Computed values

Within optB86b-vdW+U, GeSiO4 [Pmmm] is found to have a calculated VBM–CBM gap of 3.35 eV.

Within HSE06, the (11-20) surface plane of WC-type RuB (5.7 Å slab) is found to have a calculated VBM–CBM gap of 0.00 eV.

The (100) surface of Fr2SnI4 [I4/mmm] (9.2 Å film) was studied in HISS+SOC, where its calculated VBM–CBM gap equals 1.71 eV.

tetragonal TiMoPd [P4/nmm, no. 129] was studied in HSE06, where its calculated VBM–CBM gap equals 0.00 eV.

Within r2SCAN+SOC, the (111) surface plane of cubic TiRh3 [Pm-3m, no. 221] (8.8 Å slab) is found to have a calculated VBM–CBM gap of 0.00 eV. Measurements on bulk TiRh3 (Pm-3m) find a band gap of 0 eV (a metal, no gap).

orthorhombic ScSeCl [Pmmn, no. 59] was studied in GW (G0W0@r2SCAN), where its calculated VBM–CBM gap equals 2.92 eV.

Within HSE06, the (100) surface plane of orthorhombic In4AlPSb4 [Imm2, no. 44] (8.9 Å slab) is found to have a calculated VBM–CBM gap of 1.42 eV.

The (001) surface of Au4Si [C2221] (7.8 Å film) was studied in HSE12s, where its calculated VBM–CBM gap equals 0.00 eV.

The (100) surface of V10Mo [C2/m] (15.9 Å film) was studied in HSE06, where its calculated VBM–CBM gap equals 0.00 eV.

Within rVV10, an isolated sheet of rhombohedral Sc3CF3 [R-3, no. 148] (2 layers thick) is found to have a calculated VBM–CBM gap of 0.00 eV.

Within HSE06, the (100) surface plane of tetragonal TaPd8 [I4/mmm, no. 139] (8.2 Å slab) is found to have a calculated VBM–CBM gap of 0.00 eV.

A (010)-oriented film of Ni3AsS (roughly 13 angstroms thick, using the ordered phase's crystallographic axes, outermost sulfur atoms replaced by selenium) was studied in HSE06, where its calculated VBM–CBM gap equals 0.00 eV.